Calculations on BeZnGe2As4 (space group P-42c) with py-sc-fermi, on r2SCAN's energies with HSE06's band edges (remark: or more) yield a log₁₀(incorporated acceptor concentration/cm⁻³) of 20.8.